Computed values

- ScNaS2 [P3m1]: r2SCAN hole mass (harmonic mean over directions) 0.547 m_e, median energy of the optical transitions 5.521 eV
- Hg2Zn3MgTe2Se4 [Cm]: PBEsol (remark: doubtful: the gap is so narrow that the bands may be inverted) hole mass (harmonic mean over directions) 0.121 m_e